DFT results

With r²SCAN, we obtain for GaPtCoTi [R3m] (remark: doubtful: the average over energy may be far from the value at the Fermi level itself, and can even change the other way) a mean density of states in a window of roughly ±0.4 eV centred on E<sub>F</sub> of 0.227 states/eV per atom. With r²SCAN+SOC, we obtain for VNb<sub>2</sub>Si<sub>2</sub> [P4/mbm] a mean density of states in a window of roughly ±0.4 eV centred on E<sub>F</sub> of 0.613 states/eV per atom. With HSE06, we obtain for the (001) surface of tolovkite (IrSbS) [P213] (12.1 Å film) an average nearest-neighbor distance ⟨d<sub>NN</sub>⟩ of 2.408 Å, a slab thickness between the outermost nuclei of 10.63 Å and a minimum distance between any two atoms of 2.243 Å. With HSE06, we obtain for the (100) surface of BaAg2GeS4 [I222] (10.0 Å film) (remark: doubtful: a label or description may not fit the structure that was computed) an electron affinity of 3.66 eV. With r²SCAN, we obtain for ZnRuZr<sub>2</sub> [P4/mmm] a lattice constant a of 3.274 Å, a length of lattice vector c of 6.666 Å, a density of 8.111 g/cc, an average nearest-neighbor distance ⟨d<sub>NN</sub>⟩ of 2.840 Å and a minimum distance between any two atoms of 2.827 Å. With LDA (VWN), we obtain for a neutral Ti-on-Ag antisite defect in Al<sub>3</sub>AgTi<sub>2</sub> [P3m1] (supercell of 24 atoms) a mean density of states in a window of roughly ±0.4 eV centred on E<sub>F</sub> of 0.815 states/eV per atom. Calculations on a sheet of TaSn2Se6 [C2/m] (1 layer) with rVV10 yield a formation enthalpy of -0.32 eV per atom. Calculations on a neutral C interstitial in WNi2 [P6/mmm] (36-atom cell) with HSE06 (remark: doubtful) yield a mean density of states in a window of roughly ±0.4 eV centred on E<sub>F</sub> of 0.436 states/eV per atom. With PBEsol, we obtain for Zn<sub>2</sub>Ti<sub>3</sub>O [P4<sub>1</sub>32] a computed band gap of 0.00 eV. Calculations on the PtIrTi(11-20) surface [P6<sub>3</sub>/mmc] (film 8.7 angstroms in thickness) with PBEsol yield an electron work function of 4.97 eV. Calculations on a film, in (100) orientation, of In<sub>3</sub>Au (thickness ≈ 10 Å, Sn substituted for the outermost In) with PBEsol yield an electron work function of 4.29 eV. With r²SCAN, we obtain for a Sr-on-Rb substitution in PdRb<sub>2</sub>H<sub>6</sub> [Fm-3m] (site fraction 1/8) (remark: doubtful) a net spin magnetisation per cell of 0.072 μ_B and a max. atomic spin moment m<sub>s</sub> of 0.004 μ_B. With HSE06, we obtain for the Sn<sub>2</sub>AgRh<sub>2</sub>(100) surface [P4/mbm] (film 11.3 angstroms in thickness) an electron work function of 4.38 eV. With HSE12, we obtain for NbLa<sub>2</sub>NaO<sub>6</sub> [R3] a computed largest gap near E<sub>F</sub> of 5.852 eV and a computed energy of the lowest unoccupied state relative to the highest occupied state of 5.852 eV. Calculations on the Au<sub>5</sub>Pt(010) surface [Cmmm] (film 11.9 angstroms in thickness) with r²SCAN+SOC (remark: doubtful: the k-mesh, or the interpolation on it, may be too coarse) yield an electron work function of 5.24 eV. With optB88-vdW, we obtain for a neutral vacancy on the Mg sublattice (11-fold site) in SnAu<sub>2</sub>Mg<sub>4</sub> [R-3m] (supercell of 28 atoms) a mean density of states in a window of roughly ±0.4 eV centred on E<sub>F</sub> of 0.346 states/eV per atom.